Calculated properties

1. OH-terminated m-HfO2(-111) (terminal OH: 2.3 nm⁻², bridging OH: 2.3 nm⁻²), Cl atom (in Cl4Mo; bonded to Mo, and to Hf of the surface; Cl-Mo 2.61 Å, Cl-surface Hf 2.57 Å) of the adsorbed product of the step O-H* + MoCl5 → O-MoCl4* + HCl, adsorbate coverage of 0.76 per nm²: HSE06 ΔSCF on r2SCAN+rVV10 geometries (remark: not checked against measurements; the product may have lower forms) chemical shift ΔEb of the chlorine 2p3/2 binding energy relative to chlorine bonded to hydrogen in HCl vapour -3.98 eV
2. bare Cu(111), Cl atom (in ClSn; bonded to Sn, and to 2 Cu of the surface) of reacted SnCl4 (split into Cl2Sn (on Cu) and 2 × Cl (on Cu)), coverage 1.14 per nm²: PBEsol ΔSCF on r2SCAN+rVV10 geometries (remark: not checked against measurements; other products may be lower) Cl 2p3/2 binding energy shift relative to Cl bonded to Sn in gas-phase SnCl4 (work function of the adsorbate-free surface added) -2.99 eV
3. CH3-functionalized a-SiO2 with 4.1 Si-CH3 sites per nm², Cl atom (bonded to Ta; Cl-Ta 2.25 Å) of intact adsorbed TaCl5, adsorbate coverage of 0.69 per nm²: r2SCAN ΔSCF on r2SCAN+rVV10 geometries (remark: not checked against measurements; one small patch, and a learned potential made the glass) shift in chlorine 2p3/2 binding energy from that of chlorine bonded to tantalum at a distance of 2.27 Å in TaCl5 vapour -1.36 eV, initial-state part of the Cl 2p3/2 shift (relative to Cl bonded to Ta in gaseous TaCl5, 2.27 Å from its heavy neighbour) -0.65 eV, final-state (screening) part of the Cl 2p3/2 shift (relative to Cl bonded to Ta in gaseous TaCl5, 2.27 Å from its heavy neighbour) -0.71 eV
4. (2×2)-O/Ru(0001) (0.25 ML, hcp hollow), Cl atom (bonded to Mo, and to 2 Ru of the surface) of intact adsorbed MoCl5, adsorbate coverage of 0.99 per nm²: PBEsol ΔSCF on r2SCAN+rVV10 geometries (remark: not checked against measurements; at best metastable, as a reacted form is lower) Cl 2p3/2 binding energy shift relative to Cl bonded to H in gas-phase HCl (work function of the adsorbate-free surface added) -3.21 eV
5. bare non-crystalline Al2O3, Cl atom (in Cl3Hf; bonded to Hf; Cl-Hf 2.35 Å) of reacted HfCl4 (split into Cl3Hf (on Al and O) and Cl (on Al)), adsorbate coverage of 0.90 per nm²: HSE06 ΔSCF on r2SCAN+rVV10 geometries (remark: not checked against measurements; one small patch, and a learned potential made the glass; other products may be lower) chemical shift ΔEb of the chlorine 2p3/2 binding energy relative to chlorine bonded to hafnium in HfCl4 vapour -1.15 eV
6. adsorbate-free Si(100) with buckled Si-Si dimers in a p(2×2) arrangement, Cl atom (bonded to Si of the surface) of reacted BCl3 (split into BCl2 (on Si) and Cl (on Si)), adsorbate coverage of 0.85 per nm²: PBEsol ΔSCF on r2SCAN+rVV10 geometries (remark: not checked against measurements; other products may be lower) chemical shift ΔEb of the chlorine 2p3/2 binding energy relative to chlorine bonded to boron in BCl3 vapour -2.91 eV
7. Mo(110) slab with a p(2×1) array of O adatoms in threefold-coordinated hollows (½ monolayer), Cl atom (in Cl3Ti; bonded to Ti, and to 2 Mo of the surface) of the adsorbed product of the step TiCl4 → TiCl3* + Cl*, adsorbate coverage of 0.89 per nm²: RPBE ΔSCF on r2SCAN+rVV10 geometries (remark: not checked against measurements; the product may have lower forms) Cl 2p3/2 binding energy shift relative to Cl bonded to Ti in gas-phase TiCl4 (work function of the adsorbate-free surface added) -2.31 eV
8. pristine Ir(111), Cl atom (bonded to 3 Ir of the surface) of the adsorbed product of the step MoO2Cl2 → MoO2Cl* + Cl*, adsorbate coverage of 0.98 per nm²: RPBE ΔSCF on r2SCAN+rVV10 geometries (remark: not checked against measurements; the product may have lower forms) Cl 2p3/2 binding energy shift relative to Cl bonded to Mo in gas-phase MoO2Cl2 (work function of the adsorbate-free surface added) -2.27 eV
9. bare non-crystalline InGaZnO4, Cl atom (bonded to Al) of intact adsorbed AlCl3, adsorbate coverage of 0.86 per nm²: HSE06 ΔSCF on r2SCAN+rVV10 geometries (remark: not checked against measurements; one small patch, and a learned potential made the glass) chemical shift ΔEb of the chlorine 2p3/2 binding energy relative to chlorine bonded to aluminum in AlCl3 vapour -2.12 eV
10. bare C54-TiSi2(001), Cl atom (bonded to Si; Cl-Si 2.09 Å) of intact adsorbed Si2Cl6, coverage 0.64 per nm²: r2SCAN ΔSCF on r2SCAN+rVV10 geometries (remark: not checked against measurements; the thin slab distorts; the surface is metastable, as it has a lower form; partly dissociated, with a bond stretched by over 18%; at best metastable, as a reacted form is lower; a bond of the surface opens) Cl 2p3/2 binding energy shift relative to Cl bonded to Si in gas-phase Si2Cl6 (work function of the adsorbate-free surface added) -3.58 eV, initial-state part of BE(Cl 2p3/2) + Φ(adsorbate-free surface) − BE(2p3/2 of Si-bonded Cl in Si2Cl6 gas) -1.35 eV, final-state component ΔE_final of the Cl 2p3/2 shift from Cl bonded to Si in Si2Cl6 gas, after addition of the work function of the surface without adsorbate -2.23 eV
11. bare Rh(111), Cl atom (in AlCl2; bonded to Al, and to Rh of the surface) of reacted AlCl3 (split into AlCl2 (on Rh) and Cl (on Rh)), coverage 1.01 per nm²: PBEsol ΔSCF on r2SCAN+rVV10 geometries (remark: not checked against measurements; other products may be lower) Cl 2p3/2 binding energy shift relative to Cl bonded to Al in gas-phase AlCl3 (work function of the adsorbate-free surface added) -2.60 eV
12. clean (110) surface of RuAl, Cl atom (bonded to Si, and to Ru of the surface; one of 2 alike) of intact adsorbed SiMe2Cl2, adsorbate coverage of 1.00 per nm²: RPBE ΔSCF on r2SCAN+rVV10 geometries (remark: not checked against measurements; at best metastable, as a reacted form is lower) core-level Cl 2p3/2 binding-energy shift (relative to Cl bonded to Si in gaseous SiMe2Cl2, after adding the adsorbate-free surface's work function) -0.76 eV
13. bare NiSi(010), in the setting Pnma, whose b is the shortest axis, Cl atom (in ClH2Si; bonded to Si, and to Ni of the surface) of reacted SiH2Cl2 (split into ClH2Si (on Ni and Si) and Cl (on Si)), coverage 0.89 per nm²: PBEsol ΔSCF on r2SCAN+rVV10 geometries (remark: not checked against measurements; the thin slab distorts; the surface is metastable, as it has a lower form; other products may be lower) Cl 2p3/2 binding energy shift relative to Cl bonded to Si in gas-phase SiH2Cl2 (work function of the adsorbate-free surface added) -2.28 eV
14. CoSi2(111) (bare, Si-Co-Si termination), Cl atom (bonded to Si and Co of the surface) of reacted SiMeCl3 (split into CH3Cl2Si (on Co and Si) and Cl (on Co and Si)), adsorbate coverage of 0.91 per nm²: r2SCAN ΔSCF on r2SCAN+rVV10 geometries (remark: not checked against measurements; other products may be lower) core-level Cl 2p3/2 binding-energy shift (relative to Cl bonded to Si in gaseous SiMeCl3, after adding the adsorbate-free surface's work function) -2.13 eV, initial-state part of the Cl 2p3/2 shift (relative to Cl bonded to Si in gaseous SiMeCl3, after adding the adsorbate-free surface's work function) 1.00 eV, final-state (screening) part of the Cl 2p3/2 shift (relative to Cl bonded to Si in gaseous SiMeCl3, after adding the adsorbate-free surface's work function) -3.13 eV
15. bare anatase TiO2(101), Cl atom (in Cl3Hf; bonded to Hf, and to Ti of the surface; one of 2 alike) of the adsorbed product of the step HfCl4 → HfCl3* + Cl*, coverage 0.86 per nm²: HSE06 ΔSCF on r2SCAN+rVV10 geometries (remark: not checked against measurements; the product may have lower forms) chemical shift ΔEb of the chlorine 2p3/2 binding energy relative to chlorine bonded to hafnium in HfCl4 vapour -2.34 eV